Relaxed structures from a DFT study of the aqueous cleavage of the Si-O bond of Si(CH(CH3)2)(OH)2-OSiH3 (a cluster model of a low-k film or a silane's monolayer) by water (helped by H3PO4); 3 further explicit waters

They can include metastable forms and fragments. Learned potentials proposed many of the starting structures.

The products' complex (3 C, 23 H, 11 O, 1 P and 2 Si atoms, singlet), relaxed in B3LYP-D4 in a continuum of water:
40
pbc="F F F"
C -0.064 -3.608 0.3
C -0.216 -2.587 -0.844
C -1.643 -2.011 -0.892
Si 1.113 -1.286 -0.758
O 2.634 -1.886 -0.983
O 1.274 -0.592 0.728
O -0.922 0.428 1.919
Si -1.632 -0.339 3.211
O 2.849 1.649 0.765
O -2.809 3.099 -1.924
P -1.758 2.186 -1.166
O -0.568 3.109 -0.763
O -2.345 1.447 -0.012
O -1.308 1.291 -2.367
O 0.804 -0.131 -1.907
O 0.492 2.826 1.521
O 2.595 1.828 -1.967
H -0.792 -4.428 0.185
H 0.943 -4.055 0.33
H -0.25 -3.135 1.279
H -0.029 -3.114 -1.799
H -2.381 -2.827 -0.975
H -1.79 -1.336 -1.747
H -1.877 -1.447 0.024
H 2.846 -2.292 -1.836
H 1.496 0.591 -2
H -2.51 -1.44 2.748
H -2.436 0.62 4.01
H -0.524 -0.878 4.03
H 2.422 0.761 0.837
H 3.669 1.603 1.281
H 0.46 -0.232 1.165
H -0.15 2.988 0.185
H -1.501 0.785 1.177
H -3.286 3.725 -1.35
H 2.834 1.857 -1.01
H 1.413 2.525 1.333
H 0.049 2.028 1.882
H 3.415 1.598 -2.429
H -0.516 0.683 -2.179
